DFT results

[PBEsol+D3(BJ)] Mg5STe4 (I-4m2): directionally averaged hole effective mass (harmonic mean) = 0.493 m_0, G_VRH = 11.28 GPa, Young's modulus (Voigt–Reuss–Hill average) = 31.08 GPa, single-crystal elastic constant C11 = 64.99 GPa, single-crystal elastic constant C12 = 33.11 GPa
[TASK] CuAu-ordered AgInSe2: directionally averaged hole effective mass (harmonic mean) = 0.279 m_0